DFT results

| crystal | case | functional | remark | minimum B–Cl bond length [Å] | longest B–Cl bond length [Å] | boron–oxygen bond distance to the surface [Å] | height relative to the topmost heavy atom of the surface before adsorption [Å] |
|---|---|---|---|---|---|---|---|
| hydroxylated (111)-oriented MgO slab with 13.1 bridged OH groups per nm² | B atom (bonded to 3 Cl, and to O of the surface) of intact adsorbed BCl3, θ = 1.09 nm⁻² | r²SCAN+rVV10 | a bond of the surface opens | 1.92 | 2.01 | 1.36 | 1.6 |